crystal; space group; case; method; remark; result
rhombohedral AuCa2O2Br; R-3m, no. 166; -; SevenNet-0 (machine-learned potential); -; "GH 21.01 GPa; Young's modulus E in the Hill approximation 56.20 GPa; single-crystal elastic constant C11 89.16 GPa; single-crystal elastic constant C12 40.77 GPa; single-crystal elastic constant C13 35.46 GPa; single-crystal elastic constant C33 119.0 GPa"
rhombohedral InScSb2S6; R3m, no. 160; -3% (0001) biaxial strain; rVV10; without LO-TO splitting; ω_max(Γ) 337 cm⁻¹
monoclinic GdSrO4; Cm, no. 8; -; TM; -; "spin polarisation in the vicinity of the Fermi level 99.40 %; maximum atom-resolved spin moment 6.717 μB"
trigonal ZrP2O6F2; P-3m1, no. 164; -; TPSS; doubtful: it includes the strain energy of another functional's geometry; ΔHf -2.7 eV/atom
HfTi2GeO8; Cmmm; on the lattice of HfSn2GeO8; HSE06; -; calculated energy band gap 3.3 eV
tetragonal InLaAgSr; P4mm, no. 99; constrained to the SrMgLaIn lattice; r2SCAN; -; "average nearest-neighbour interatomic distance 3.434 Å; mean distance d_avg of the 14 nearest atoms from the Ag site 3.718 Å"
cubic AlNiAgMg; F-43m, no. 216; -; HSE06; -; ΔHf -0.2 eV/atom
monoclinic ordered Al0.4In0.2Ga0.4As; Cm, no. 8; +2.4% (010) biaxial strain; HSE06; -; "unit-cell parameter a 21.70 Å; b-axis lattice constant 4.024 Å; lattice parameter c 5.904 Å; ρ 4.571 g/cm³; average nearest-neighbour interatomic distance 2.503 Å; distance from indium to the closest atom in its first coordination shell 2.620 Å"